Computed values

Q: What does HSE06 give for rhombohedral ordered CdS0.75Se0.25 in R3m?
A: The lattice constant a is 4.205 Å and the lattice constant c is 82.51 Å.

Q: What does PBE0 give for O substituting for F in ZnReF6 in R-3 (4.17% O)?
A: The net spin moment of the cell is 9 μB and the largest spin moment on one atom is 2.696 μB.

Q: What does HSE06 give for a (11-20)-oriented rhombohedral KTaO3 surface in R-3 (film thickness 10.9 Å)?
A: The electron affinity is 1.41 eV.

Q: What does HISS give for the (100) surface of WCrB in Immm (4.6 Å film) (remark: doubtful: it includes the strain energy of another functional's geometry)?
A: The surface energy is 4.59 J/m².

Q: What does HSE06 give for the neutral V_N defect in tetragonal TiCrN in P4/nmm (24-atom cell, chemical potentials of the pure elements) (remark: doubtful: it includes the strain energy of another functional's geometry)?
A: The defect formation energy is 3.07 eV.

Task: estimate the optPBE-vdW result for a (10-10)-oriented hexagonal Ni6Ge2Si surface in P-62m (film thickness 22.2 Å) (remark: doubtful: it includes the strain energy of another functional's geometry).
Answer: surface energy 1.67 J/m²

Task: estimate the HSE06 result for Mn substituting for Mg in Mg2Pt in I4/mcm (1 in 16).
Answer: substitution energy 0.39 eV

Task: estimate the r2SCAN result for the neutral Hf_Cu defect in cubic HfCu4Al in F-43m (48-atom simulation cell).
Answer: density of states within about 0.4 eV of the Fermi level 0.437 states/eV per atom

Q: What does r2SCAN give for cubic Cu3IrIn8 in Pm-3m (remark: doubtful)?
A: The density of states within about 0.4 eV of the Fermi level is 0.398 states/eV per atom and the energy of mixing from IrIn2 and CuIn2 in the Fm-3m structure is -1.756 meV/atom.

Q: What does HSE06 give for the (110) surface of GeSi2 in I41/amd (5.5 Å film, hydrogen-capped) (remark: doubtful: the cells may differ in a second way, such as a distortion that only some of them made, so their differences needn't come from the stated change)?
A: The distance between the film's outermost nuclei other than H is 4.207 Å and the shortest distance between two atoms other than H is 2.345 Å.

Task: estimate the r2SCAN result for orthorhombic PtCoNi6 in Pmm2.
Answer: density of states within about 0.4 eV of the Fermi level 1.274 states/eV per atom, spin polarisation near the Fermi level -76.96 % and largest spin moment on one atom 2.073 μB

Q: What does PET-MAD-S 1.6+D3(BJ) (machine-learned potential) give for the neutral Se_Bi defect in rhombohedral Po2Bi2Se in R-3m (35-atom cell, chemical potentials of the pure elements)?
A: The defect formation energy is 1.26 eV.

Q: What does HSE12 give for a (11-20)-oriented hexagonal Rh3Cu surface in P-6m2 (film thickness 4.0 Å)?
A: The calculated band gap is 0.00 eV.

Q: What does r2SCAN+D4 give for a (100)-oriented orthorhombic Mg2CdS2Se surface in Cmc2_1 (film thickness 12.3 Å) (remark: doubtful: it includes the strain energy of another functional's geometry)?
A: The surface energy is 0.68 J/m².

Task: estimate the r2SCAN result for a neutral Ga interstitial in Zr2Cu2Ga3 in P21/m (28-atom cell) (remark: doubtful: the average over energy may be far from the value at the Fermi level itself, and can even change the other way).
Answer: density of states within about 0.4 eV of the Fermi level 0.282 states/eV per atom

Task: estimate the r2SCAN+D4 result for the (010) surface of Al2NP in Cm (3.5 Å film).
Answer: surface energy 0.90 J/m²

Q: What does HSE12s give for a (100)-oriented tetragonal Ba6CaMg surface in I4/mmm (film thickness 9.5 Å)?
A: The work function is 2.41 eV.

Task: estimate the HSE06 result for Ca2MgO3 in P-3m1.
Answer: energy of formation -2.85 eV per atom

Q: What does r2SCAN give for a (001)-oriented monoclinic IrBi2 surface in C2/m (film thickness 11.7 Å)?
A: The surface energy is 0.53 J/m².

Q: What does HSE06 give for the I_Te defect (site 2 of 7) in monoclinic CdHg6Te7 in Cm (1 of 21 replaced) (remark: doubtful)?
A: The substitution energy is 0.32 eV.

Q: What does PBEsol give for orthorhombic Sc4O in Cmce?
A: The volume is 18.6 Å³ per atom.

Q: What does LDA give for Cu2ZnSnS4 in I-4?
A: The calculated gap between filled and empty levels is 0.088 eV.

Task: estimate the vdW-DF-cx result for triclinic K2AuI2Br3 in P1 (remark: doubtful: it includes the strain energy of another functional's geometry).
Answer: energy of mixing from K2AuI5 and K2AuBr5 in the C2/m structure -5.693 meV/atom

Task: estimate the r2SCAN result for a (010)-oriented monoclinic ordered Si1.5Ge0.5C surface in Cm (film thickness 4.7 Å).
Answer: density of states within about 0.2 eV of the Fermi level 0.317 states/eV per atom

Experiment gives undoped CdSiAs2 (chalcopyrite, I-42d) a band gap of 1.55 eV (at Γ).
Q: What does HSE06 give for the Ga_Cd defect in chalcopyrite CdSiAs2 (1 of 10 replaced)?
A: The calculated widest gap near the Fermi level is 1.159 eV and the calculated gap between filled and empty levels is 0.000 eV.

Task: estimate the r2SCAN result for a neutral Pt-on-Ni antisite (site 3 of 3) in MoPt6Ni5 in Cmmm (36-atom cell, from the pure elements).
Answer: defect formation energy 0.20 eV

Task: estimate the r2SCAN result for a neutral Ta-on-Si antisite in Ba3Fe3Si2TaO14 in P321 (46-atom cell) (remark: not the ground state).
Answer: net spin moment of the cell 29 μB and largest spin moment on one atom 3.849 μB

Q: What does HSE06 give for the La_Sr defect (14-fold site) in tetragonal Sr3Mg2 in P4/mbm (1 of 24 replaced)?
A: The substitution energy is 0.44 eV.

Q: What does WC give for the neutral Ga_Sb defect in tetragonal In2GaPSb2 in I-4m2 (30-atom cell, chemical potentials of the pure elements) (remark: doubtful: it includes the strain energy of another functional's geometry)?
A: The defect formation energy is 1.11 eV.

As measured, undoped TiS2 (1T, P-3m1) has a band gap of 0.17 eV.
Task: estimate the PBE0-1/3 result for the Se_S defect in tetragonal TiS2 in I4_1/amd (1 of 32 replaced) (remark: doubtful: the cells may differ in a second way, such as a distortion that only some of them made, so their differences needn't come from the stated change).
Answer: calculated widest gap near the Fermi level 1.550 eV and calculated gap between filled and empty levels 1.550 eV

As measured, undoped MoO3 (Pnma) has a band gap of 2.9 eV (crystalline).
Task: estimate the SCAN0 result for the Li_Mo defect in molybdite (MoO3) (Li doping level: 25%).
Answer: calculated widest gap near the Fermi level 3.125 eV, calculated gap between filled and empty levels 3.125 eV, net spin moment of the cell 3 μB and largest spin moment on one atom 0.901 μB

Q: What does LDA give for the neutral V_N defect (site 8 of 8) in monoclinic ordered In0.25Ga0.125Al0.625N in Cm (32-atom simulation cell) (remark: doubtful)?
A: The net spin moment of the cell is 0.464 μB and the largest spin moment on one atom is 0.139 μB.